Calculated properties

r2SCAN+U gives NiO14P5 [P2_1/c, #14] a Ni-site Vzz of -2.16 ×10²¹ V/m², a η of the EFG at Ni of 0.15, a magnitude of the Ni quadrupole coupling constant of 8.45 MHz and a position of the highest-frequency peak in the nickel NQR spectrum of 4.24 MHz. r2SCAN predicts that O16SmV4Y3 [C222, #21] has a splitting of the top two valence bands of 0.03 eV. r2SCAN+rVV10 predicts that AlCl6NaRb2 [Fm-3m, #225] has an average Bader charge of Rb of 0.88 e, an average Bader charge of Na of 0.88 e, an average Bader charge of Al of 2.48 e and an average Bader charge of Cl of -0.85 e. r2SCAN predicts that SrMgZn17 [R3m] has a hyperbolic bandwidth of 0.00 eV and a mean ε2 over 800–2500 nm (interband only, no Drude term) of 74. r2SCAN predicts that Y3Ag3Ga8 [Immm] has an ε2^inter(3 eV) of 21 and an ε2^inter(5 eV) of 6.4. r2SCAN+rVV10 gives SrCaBi [P4/nmm] a ratio of absorption cross-section to particle volume for a small sphere suspended in water at wavelengths of 400 to 700 nm of 8.4 μm²/μm³ and a ratio of absorption cross-section to particle volume for a small sphere suspended in water at wavelengths of 700 to 1350 nm of 4.1 μm²/μm³. r2SCAN+rVV10 gives Ca3AtCl5 [Cmmm] a formation energy per atom of -2.55 eV atom⁻¹. r2SCAN predicts that GaPt2Sc4 [R-3m, #166] has a N(EF) including spin-orbit coupling of 0.64 per eV per atom.